Simulation summary

compound & system & theory & remark & result \\
\hline
Ge-Si bond-breaking step in wet etching of SiGe (modeled by the Ge(SiH$_3$)(OH)$_2$-SiH$_3$ cluster) by liquid water & microsolvated with 1 extra H2O, in neat H2O, adduct-free direct route & ωB97M-V/SMD//B3LYP-D4 & this method missed its lab check & G(reactant complex) − G(separated reactants) at 25 °C 15.4 kJ/mol; ΔG(separated reactants → TS, 25 °C) for concerted Ge–O formation, Ge–Si cleavage and H transfer 166.2 kJ/mol; Gibbs energy ΔG of the post-reactive complex relative to the reactants at infinite separation (25 °C) -10.9 kJ/mol \\
reaction of the HF$_2$⁻ anion with TaO(OH)$_2$–OTaO(OH)$_2$ (model compound for Ta$_2$O$_5$) that cleaves the Ta–O linkage in water & etchant at 1 mol/L, no additional explicit waters, path with prior binding of the new group to the metal & ωB97M-V/C-PCM//B3LYP-D4 & this method missed its lab check; includes the metal's uptake of water; the metal may hold too few waters; with so few waters the separated reactants lie too high, so the etchant seems too reactive; forms with a further bridge, which can be much lower, were left out & G(reactant complex) − G(separated reactants) at 25 °C -2.2 kJ/mol; G(TS1) − G(separated reactants) for Ta–F bond formation with H transfer at 25 °C 0.9 kJ/mol; ΔG of the first intermediate (bond unbroken, new non-aqua ligand on the metal) vs. separated reactants at 25 °C -64.2 kJ/mol; relative Gibbs energy ΔG of INT2 (bond uncleaved, incoming non-water group bound to the metal, 25 °C, separated reactants as zero) -138.1 kJ/mol; Gibbs energy ΔG of the post-reactive complex relative to the reactants at infinite separation (25 °C) -73.2 kJ/mol \\
the aqueous cleavage of the Si-Ge bond of SiH3-GeH3 (a cluster model of SiGe) by acid hydrolysis with H3O⁺ & 3 further explicit waters, etchant at 1 mol/L, direct path with no adduct & LC-ωPBE-D3(BJ)/SMD//B3LYP-D4 & this method missed its lab check; probably too high, as the hydronium must stay beside the bond & G(reactant complex) − G(separated reactants) at 25 °C 32.0 kJ/mol; free energy of activation for Si–O bond formation with Si–Ge bond cleavage and 2 hydrogen transfers at 25 °C, measured from the isolated reactants 171.7 kJ/mol; Gibbs energy ΔG of the post-reactive complex relative to the reactants at infinite separation (25 °C) -7.7 kJ/mol \\
Si–N bond cleavage by H$_3$PO$_4$ together with H$_3$O⁺ in the silicon nitride cluster model Si(NHSiH$_3$)$_2$(NH$_2$)-NH$_2$ in aqueous solution & reactants plus 3 explicit H2O, preformed etchant complex conc. 1 M, associative mechanism & LC-ωPBE-D3(BJ)/SMD//B3LYP-D4 & this method missed its lab check & G(reactant complex) − G(separated reactants) at 25 °C -24.9 kJ/mol; Gibbs free energy of the first transition state (Si-O bond formation) relative to the separated reactants at 25 °C -20.7 kJ/mol; Gibbs energy of the addition intermediate at 25 °C measured from the isolated reactants -96.2 kJ/mol; G$_{rel}$(TS2) at 25 °C (Si–N bond rupture, isolated reactants = 0) -65.2 kJ/mol; Gibbs energy ΔG of the post-reactive complex relative to the reactants at infinite separation (25 °C) -118.5 kJ/mol \\
aqueous Si(GeH$_3$)(OH)$_2$-GeH$_3$ + HF reaction (Si–Ge cleavage, SiGe cluster model) & 6 additional explicit H₂O, etchant at 1 mol L⁻¹, associative reaction path & LC-ωPBE-D3(BJ)/SMD//B3LYP-D4 & this method missed its lab check & G(reactant complex) − G(separated reactants) at 25 °C 20.4 kJ/mol; Gibbs free energy of the first transition state (Si-F bond formation) relative to the separated reactants at 25 °C 59.6 kJ/mol; free-energy difference at 25 °C (first intermediate, an adduct, minus separated reactants) 54.0 kJ/mol; G$_{rel}$(TS2) at 25 °C (Si–Ge bond rupture, isolated reactants = 0) 67.4 kJ/mol; G$_{rel}$ of intermediate 2 after bond scission and attachment of a new group to the center (25 °C, reference: separated reactants) 51.8 kJ/mol; G(TS3, H transfer) − G(isolated reactants) at 25 °C 52.6 kJ/mol \\
reaction of the OH⁻ anion with GaCl$_2$(H$_2$O)–OGa(OH)$_2$(H$_2$O) (model compound for Ga$_2$O$_3$) that cleaves the Ga–O linkage in water & microsolvated by 3 additional H2O, c(etchant) = 1 mol/L, bond hydrolysis & PBE0-D3(BJ)/SMD//B3LYP-D4 & this method missed its lab check; includes the metal's uptake of water; the metal may hold too few waters; forms with a further bridge, which can be much lower, were left out & G(reactant complex) − G(separated reactants) at 25 °C -64.4 kJ/mol; G(TS) − ΣG(isolated reactants) for Ga–O bond cleavage at 25 °C -32.2 kJ/mol; Gibbs energy ΔG of the post-reactive complex relative to the reactants at infinite separation (25 °C) -56.5 kJ/mol \\
H$_3$O⁺-assisted hydrolysis of In(OH)F(H$_2$O)–OIn(OH)$_2$(H$_2$O) (a cluster mimicking In$_2$O$_3$) at the In–O bond in water & microsolvated by 3 additional H2O, c(etchant) = 1 mol/L, bond hydrolysis & ωB97M-V/SMD//B3LYP-D4 & this method missed its lab check; includes the metal's uptake of water; the metal may hold too few waters; forms with a further bridge, which can be much lower, were left out & G(reactant complex) − G(separated reactants) at 25 °C -97.7 kJ/mol; G(TS) − ΣG(isolated reactants) for In–O bond cleavage at 25 °C -55.3 kJ/mol; Gibbs energy ΔG of the post-reactive complex relative to the reactants at infinite separation (25 °C) -72.2 kJ/mol \\
attack of H$_2$SO$_4$ on Sn(CH$_3$)(OH)$_2$-OSn(OH)$_2$CH$_3$ (a cluster representing a tin-oxo resist) that breaks the Sn–O bond in water & 3 additional explicit water molecules, 1 M preassociated etchant, incoming ligand binds to the metal first & r²SCAN-D4/SMD//B3LYP-D4 & this method missed its lab check; includes the metal's uptake of water; the metal may hold too few waters; forms with a further bridge, which can be much lower, were left out & G(reactant complex) − G(separated reactants) at 25 °C -72.4 kJ/mol; Gibbs free energy of the first transition state (Sn-O bond formation) relative to the separated reactants at 25 °C -56.3 kJ/mol \\
the aqueous cleavage of the Hf-N bond of HfF3-NH2 (a cluster model of the oxidised surface of a nitride of Hf) by H2O2 (keeping its O-O bond) & 3 further explicit waters, etchant at 1 mol/L, a path on which the metal first binds the new group & ωB97M-V/SMD//B3LYP-D4 & this method missed its lab check; includes the metal's uptake of water; the metal may hold too few waters & G(reactant complex) − G(separated reactants) at 25 °C -151.4 kJ/mol; Gibbs free energy of the first transition state (Hf-O bond formation) relative to the separated reactants at 25 °C -128.4 kJ/mol; ΔG of the first intermediate (bond unbroken, new non-aqua ligand on the metal) vs. separated reactants at 25 °C -136.8 kJ/mol; ΔG(TS2, 3 H transfers) vs. separated reactants at 25 °C -121.4 kJ/mol; relative Gibbs energy ΔG of INT2 (bond uncleaved, incoming non-water group bound to the metal, 25 °C, separated reactants as zero) -164.5 kJ/mol; free energy of the third transition state (Hf-N bond breaking with hydrogen transfer) with respect to the isolated reactants at 25 °C -122.2 kJ/mol \\
HF-induced Si–C bond scission in Si(OH)$_3$–CH$_3$ (low-k OSG cluster model) in water & 4 additional explicit H₂O, etchant at 1 mol L⁻¹, associative reaction path & ωB97M-V/C-PCM//B3LYP-D4 & this method missed its lab check & G(reactant complex) − G(separated reactants) at 25 °C 24.3 kJ/mol; ΔG‡(TS1) relative to separated reactants (Si–F formation + 2 H transfers, 25 °C) 77.4 kJ/mol; Gibbs energy of the addition intermediate at 25 °C measured from the isolated reactants 27.9 kJ/mol; G$_{rel}$ of TS2 (Si–C scission + 4 H transfers, 25 °C, zero at isolated reactants) 172.3 kJ/mol; Gibbs energy ΔG of the post-reactive complex relative to the reactants at infinite separation (25 °C) -91.2 kJ/mol \\
aqueous oxidation of the Si-Si bond of SiH(OSiH3)(SiH3)-SiH3 (a cluster model of silicon's native oxide) by H2SO5 & +3 explicit H2O, [preassociated etchant] = 1 M, stepwise oxidation & ωB97M-V/SMD//B3LYP-D4 & this method missed its lab check & G(reactant complex) − G(separated reactants) at 25 °C 30.0 kJ/mol; G(TS1) − G(separated reactants) for Si–O bond formation with H transfer at 25 °C 104.5 kJ/mol; Gibbs energy of the addition intermediate at 25 °C measured from the isolated reactants 88.0 kJ/mol; free energy of the second transition state (Si–O bond forming, Si–Si and O–O bonds breaking, hydrogen transfer) with respect to the isolated reactants at 25 °C 108.9 kJ/mol; Gibbs energy ΔG of the post-reactive complex relative to the reactants at infinite separation (25 °C) -505.6 kJ/mol \\
the aqueous cleavage of the Si-O bond of SiF3-OTi(OH)3 (a cluster model of a silicate of Ti) by HF2⁻ & 3 further explicit waters, etchant at 1 mol/L, associative path & PBE0-D3(BJ)/SMD//B3LYP-D4 & this method missed its lab check; includes the metal's uptake of water; the metal may hold too few waters; forms with a further bridge, which can be much lower, were left out & G(reactant complex) − G(separated reactants) at 25 °C 11.6 kJ/mol; G(TS1) − G(separated reactants) for Si–F bond formation with H transfer at 25 °C 33.6 kJ/mol; free-energy difference at 25 °C (first intermediate, an adduct, minus separated reactants) -14.8 kJ/mol; ΔG$_{TS2}$ relative to the free reactants (Si-F bond forming, T = 25 °C) 18.2 kJ/mol; ΔG of the second intermediate vs. separated reactants (adduct, 25 °C) -32.4 kJ/mol; Gibbs energy ΔG of transition state 3 (involving 3 hydrogen transfers) at 25 °C referenced to the reactants at infinite separation 15.2 kJ/mol \\